First-principles data

[r2SCAN meta-GGA] hexagonal AlC3Ta4(0001) (space group No. 194): surface energy = 2.38 J/m2